Simulation summary

Crystal & Space group & Functional & Remark & Result \\
\hline
CrAs$_{2}$O$_{7}$ & P-1 & r²SCAN+U & the magnetic order is undecided & largest atomic moment 1.72 μB; magnetisation 0.18 T; lead of parallel spins over the best other order -0.1 meV per magnetic atom \\
AuCaSb & F-43m & HSE06 & - & density 7.67 g/cm³ \\